When the reaction C6H17N2Si* + H2O → SiMe2(NMe2)2 + OH* at a full inhibitor layer of bis(dimethylamino)dimethylsilane (bound by SiMe2(NMe2)2 → SiC6H17N2* + ½ H2; 1.2 per nm²) on bare Pt(111) surface (1.67 nm² supercell) is calculated with r2SCAN+rVV10, the H–C separation at the saddle point for the bond that forms is 1.31 Å, the d$_{TS}$(O–H) of the bond cleaved in the reaction is 1.48 Å, the d$_{TS}$(C–Pt) of the bond cleaved in the reaction is 2.31 Å, the N-Pt interatomic distance at the TS geometry (shorter of two bonds broken in the reaction) is 2.21 Å, the nitrogen–platinum distance in the transition state for the longer of the two such bonds broken in the reaction is 2.22 Å and the lower limit on the imaginary-mode wavenumber at the TS is 1120 cm^-1.
We ran optB88-vdW//r2SCAN+rVV10 on the reaction Ir(MeCp)(chd) → Ir(MeCp)* + chd* (Ir(MeCp)(chd) = (1,3-cyclohexadiene)(methylcyclopentadienyl)iridium) on bare Cu(111) (0.88 nm² cell) (remark: r2SCAN+rVV10 missed its lab check on barriers) and found that its reaction barrier from the adsorbed state is 0.87 eV and its E$_{TS}$ relative to the separated reactants is 0.05 eV.